At the r²SCAN level, VCrRh6 (P-6m2) shows a calculated bandgap energy of 0.00 eV.
According to GGA-PBE, ZnSO4 (C222_1) has a calculated bandgap energy of 4.36 eV.